At the r2SCAN+rVV10 level, the reaction MoCl5 → MoCl4* + Cl* at a full inhibitor layer of acetone (bound by acetone → C3H5O* + ½ H2; 4.7 per nm²) on pristine W(110) (A = 1.48 nm² per cell) (remark: not checked against measurements; an unconfirmed saddle; the inhibitors move aside, over an unknown barrier) shows a transition-state energy (relative to the separated reactants) of -1.41 eV and a shift of the transition-state energy by the inhibitor (inhibited less uninhibited surface, each at its best site) of 5.35 eV. According to rev-vdW-DF2//r2SCAN+rVV10, the reaction [C4H7O2]* + MoO2Cl2 → Cl* + [C4H7O2]MoO2Cl* at a full inhibitor layer of butanoic acid (bound by nPrCOOH → C4H7O2* + ½ H2; 5.6 per nm²) on bare TiN(100) (1.78 nm² cell) (remark: not checked against measurements; from a constrained structure, not a true saddle; the constraint may raise the top) has a transition-state energy (relative to the separated reactants) of 1.40 eV.